First-principles data

compound; symmetry; system; functional; remark; result
β-Ga2O3; C2/m; F on O's site next to Li on Ga's site, charge 0, spin 1/2, on the Ga site with 4 O at a mean 1.84 Å and the O site with 3 Ga at a mean 1.91 Å, about C1 symmetry, nucleus: F with 1 Li at 1.93 Å and 2 Ga at 2.02 to 2.03 Å, part of the defect, 3.01 Å from the atom with the most spin; PBEsol on HSE06 geometries; -; atomic spin population (Voronoi partitioning) 0.001 electrons
monoclinic ZrO₂; -; N-N pair (N_O–N_O), charge -1, spin 1/2, on the O site with 4 Zr at a mean 2.21 Å and the O site with 4 Zr at a mean 2.21 Å, about Ci symmetry, nucleus: Zr with 5 O at 2.07 to 2.30 Å and 2 N at 2.12 to 2.26 Å, 2.12 Å from the atom with the most spin, mean of 2 alike; HSE06 hybrid DFT; this charge is never the stable one; "atomic spin population (Voronoi partitioning) 0.000 electrons; PAW-sphere s spin population of the atom -0.002 electrons; atomic p spin population ρ_p (PAW sphere) 0.001 electrons; atomic d spin population ρ_d (PAW sphere) -0.002 electrons; atomic f spin population ρ_f (PAW sphere) 0.001 electrons"
monoclinic HfO₂; P2₁/c; interstitial Ir (Irᵢ), charge +2, spin 1/2, about Ci symmetry, nucleus: Hf with 7 O at 2.04 to 2.23 Å, 7.03 Å from the atom with the most spin, mean of 2 alike; r2SCAN on HSE06 geometries; -; atomic spin population (Voronoi partitioning) 0.000 electrons
beta-Si₃N₄; -; Si-site Sc (Sc_Si), charge 0, spin 1/2, about Cs symmetry, nucleus: Sc with 4 N at 1.97 to 2.06 Å, part of the defect, 2.06 Å from the atom with the most spin; r2SCAN on HSE06 geometries; -; atomic spin population (Voronoi partitioning) -0.008 electrons
HfSiO4; I41/amd; Fe on Hf's site, charge 0, spin 3, about C1 symmetry, nucleus: Si with 4 O at 1.59 to 1.67 Å, 3.28 Å from the atom with the most spin; HSE06 hybrid DFT; the ground state is unsure; "atomic spin population (Voronoi partitioning) -0.010 electrons; PAW-sphere s spin population of the atom -0.003 electrons; atomic p spin population ρ_p (PAW sphere) -0.009 electrons; atomic d spin population ρ_d (PAW sphere) -0.002 electrons"
zinc-blende SiGe; F-43m; interstitial Co, an ordered alloy, charge 0, spin 3/2, about Td symmetry, nucleus: Co with 4 Si at 2.44 to 2.45 Å and 6 Ge at 2.80 to 2.81 Å, part of the defect and with the most spin; PBEsol on HSE06 geometries; not a gapped ground state in this method; atomic spin population (Voronoi partitioning) 1.507 electrons
C; Fd3̄m; O-B pair (O_C–B_C), charge -2, spin 1/2, about C1 symmetry, nucleus: C with 4 C at 1.47 to 1.55 Å, 1.47 Å from the atom with the most spin, the lower in isotropic coupling's size of 2 such; r2SCAN on HSE06 geometries; -; atomic spin population (Voronoi partitioning) -0.008 electrons
4H-SiC; P6₃mc; F-Sc pair (Fᵢ–Sc_Si), 4H polytype, charge -1, spin 1/2, on the quasi-cubic site of Si, about C1 symmetry, nucleus: Si with 4 C at 1.87 to 1.91 Å, 1.89 Å from the atom with the most spin; DD-PBE0 on HSE06 geometries; this charge is never the stable one; atomic spin population (Voronoi partitioning) 0.001 electrons
diamond cubic Si; Fd-3m; Zn on Si's site next to interstitial Ni, charge 0, spin 1, about C3v symmetry, nucleus: Si with 4 Si at 2.34 to 2.36 Å, 4.92 Å from the atom with the most spin, mean of 3 alike; HSE06 hybrid DFT; the ground state is unsure; "atomic spin population (Voronoi partitioning) 0.020 electrons; PAW-sphere s spin population of the atom 0.002 electrons; atomic p spin population ρ_p (PAW sphere) 0.010 electrons"
hexagonal La₂O₃; P3̄m1; Y-Y pair (Y_La–Y_La), charge -1, spin 1/2, about C1 symmetry, nucleus: La with 7 O at 2.34 to 2.93 Å, 3.79 Å from the atom with the most spin; r2SCAN on HSE06 geometries; the defect's images may have set the spin's place; atomic spin population (Voronoi partitioning) 0.087 electrons
cubic Y₂O₃; -; Zr-Ca pair (Zr_Y–Ca_Y), charge -1, spin 1/2, on the Y site with 6 O at a mean 2.28 Å and the Y site with 6 O at a mean 2.28 Å, about C1 symmetry, nucleus: Y with 6 O at 2.24 to 2.37 Å, 3.81 Å from the atom with the most spin; HSE06 hybrid DFT; -; "atomic spin population (Voronoi partitioning) 0.112 electrons; PAW-sphere s spin population of the atom 0.003 electrons; atomic p spin population ρ_p (PAW sphere) 0.016 electrons; atomic d spin population ρ_d (PAW sphere) 0.056 electrons; atomic f spin population ρ_f (PAW sphere) 0.004 electrons"
ordered Hf₀.₅Zr₀.₅O₂; Pc; N-Al pair (N_O–Al_Hf), polar orthorhombic phase, Hf and Zr in alternate (001) planes, charge +3, spin 1/2, on the O site with 2 Hf and 1 Zr at a mean 2.11 Å, about C1 symmetry, nucleus: Hf with 7 O at 2.08 to 2.28 Å, 3.03 Å from the atom with the most spin; r2SCAN on HSE06 geometries; -; atomic spin population (Voronoi partitioning) 0.002 electrons
alpha-Al2O3; R-3c; Mo on Al's site, charge +2, spin 1/2, about C1 symmetry, nucleus: Mo with 6 O at 1.81 to 2.02 Å, part of the defect and with the most spin; r2SCAN on HSE06 geometries; -; atomic spin population (Voronoi partitioning) 0.777 electrons
zinc-blende GaAs; -; vacancy-C pair (V_As–C_As), charge +1, spin 1/2, about Cs symmetry, nucleus: Ga with 1 C at 1.98 Å and 2 As at 2.46 Å, 4.74 Å from the atom with the most spin; r2SCAN on HSE06 geometries; this charge is never the stable one; atomic spin population (Voronoi partitioning) 0.031 electrons
diamond-cubic Ge; Fd3̄m; interstitial Cr (Crᵢ), at the measured lattice, charge +1, spin 5/2, about Td symmetry, nucleus: Ge with 4 Ge at 2.45 Å, 4.71 Å from the atom with the most spin, mean of 12 alike; r2SCAN on HSE06 geometries; -; atomic spin population (Voronoi partitioning) 0.007 electrons